Simulation summary

[TeO(C3H2O4)(OH)4]²⁻(aq), octahedral, singlet, ligand bound by 1 carboxyl O; ligand, in any protonation state: malonate by ωB97M-V/SMD//B3LYP-D4 with no outer waters => intrinsic atomic orbital partial charge on tellurium 2.77 e, intrinsic-atomic-orbital partial charge of the malonate ligand -1.50 e, IAO atomic charge of the oxido ligand -1.16 e, average OH ligand charge (IAO) -0.53 e, max q_IAO(H) 0.406 e